DFT results

Task: estimate the r2SCAN+D3(BJ) result for TlCl₂Br in No. 8.
Answer: V/N 29.9 Å³/atom